r²SCAN+rVV10 predicts that the reaction Mg-O-H* + GaMe3 → Mg-O-GaMe2* + CH4 (next cycle's ligand exchange; following O-H* + MgCp2 → O-Mg(C5H5)* + CpH and then O-Mg(C5H5)* + H2O → O-Mg(OH)* + CpH; the grafted Mg is bonded to two O and one OH of the surface) on α-cristobalite SiO2(101) surface with 4.9 single silanol groups/nm² (lateral cell size 1.63 nm²) (remark: the starting surface has a lower form; charges from the smooth valence density) has a Bader charge of the reacting O atom at the transition state of -1.39 e, a Bader charge of the reacting H atom at the transition state of 0.45 e, a Bader charge of the reacting Ga atom at the transition state of 1.40 e and a Bader charge of the reacting C atom at the transition state of -0.38 e.